- β-trisilicon tetranitride [P63/m], rhodium-for-silicon substitution, charge +1, atom: Si with 4 N at 1.71 to 1.75 Å, 2.9 Å from the defect: r²SCAN ΔSCF (remark: such values missed their lab check; the frozen core may make Si's shifts 10 to 20% too large) ΔBE(Si 2p) vs. defect-free bulk 0.64 eV, Si 2p initial-state CLS vs. defect-free bulk 0.74 eV, final-state term of the Si 2p CLS (referenced to the defect-free bulk) -0.10 eV
- elemental silicon (Si), gallium–vacancy pair (Ga_Si–V_Si), charge +1, atom: Si with 3 Si at 2.34 to 2.37 Å and 1 Ga at 2.37 Å, 2.4 Å from the defect: PBEsol ΔSCF on r²SCAN geometries (remark: such values missed their lab check; one k-point can split like atoms by about 0.3 eV; the frozen core may make Si's shifts 10 to 20% too large) ΔBE(Si 2p) vs. defect-free bulk -0.06 eV